Within harmonic transition-state theory on rev-vdW-DF2, C2H2* -> CHC* + H* on δ-Ni2Si(100) with Ni termination, in the b < a < c setting (remark: this method missed its lab check on barriers) is found to have a base-10 logarithm of the forward reaction rate constant in s⁻¹ at 200 °C of 3.8, a base-10 logarithm of the forward reaction rate constant in s⁻¹ at 300 °C of 5.5, a base-10 logarithm of the forward reaction rate constant in s⁻¹ at 400 °C of 6.8, a log10(k_rev/s⁻¹) at 300 °C, per site at unit coverages of 7.9 and a log10 of the reaction probability per incident gas molecule at 300 °C of 0.0. Within r²SCAN+rVV10//rev-vdW-DF2, RuH2(PF3)3* dissociation to RuH2(PF3)2* + PF3* on RuAl(100)-Al (remark: this method puts whole depositions too far uphill; an adsorbate has partly split) is found to have a reaction energy at infinite separation of the adsorbed species of -2.30 eV.